Computed values

DFT-r2SCAN run on URhIn (11-21) in P-62m, hexagonal, outermost layer a half layer of RhIn, subsurface U and, on the other side, outermost layer a half layer of RhIn, subsurface 2 Rh finished: mean surface energy = 1.22 J/m², mean tensile surface stress averaged over directions = 0.8 N/m